Simulation summary

compound & system & method & remark & lower bound on the base-10 logarithm of the uptake rate on Mo(110) relative to SiO$_{2}$ at 150 °C & lower bound on the base-10 logarithm of the uptake rate on Mo(110) relative to SiO$_{2}$ at 250 °C & lower bound on the base-10 logarithm of the uptake rate on Mo(110) relative to SiO$_{2}$ at 350 °C & maximum log10 ratio of uptake rates, Mo(110) over SiO$_{2}$, at 150 °C (upper bound) & maximum log10 ratio of uptake rates, Mo(110) over SiO$_{2}$, at 250 °C (upper bound) & maximum log10 ratio of uptake rates, Mo(110) over SiO$_{2}$, at 350 °C (upper bound) \\
\hline
clean Mo(110) vs. amorphous SiO$_{2}$ with 4.1 OH/nm² & initial uptake of RuO4 with no inhibitor, gas-phase precursor at a pressure of 10 Pa & transition-state theory on optB88-vdW//r2SCAN+rVV10 (no better than guessing on published processes) & r2SCAN+rVV10 missed its lab check on sticking probabilities; first steps on ideal surfaces, not a film's selectivity; one patch of a glass that a learned potential made; the limits are for a further step that takes 1 s or no time; the slab has a lower form; this approach missed its lab check on selectivity; uptake on Mo(110) may be too high & 10.1 & 9.0 & 8.2 & 22.2 & 21.1 & 20.3 \\